At the HSEsol level, Y5GeTe4(001) (space group No. 87) (6.0 Å film) shows a WF of 3.32 eV.

According to HSE06 hybrid DFT, AgIn5Sb(100) (space group No. 107) (4.9 Å film) (remark: doubtful: the cell's symmetry or starting geometry may have kept it from a lower structure) has a WF of 4.04 eV.

At the r2SCAN+SOC level, Mg2AuAg(110) (space group No. 225) (9.2 Å film) (remark: doubtful) shows a WF of 4.05 eV.

At the DFT (PBEsol) level, MnCo3(0001) (space group No. 166) (15.8 Å film) (remark: doubtful) shows a WF of 5.10 eV.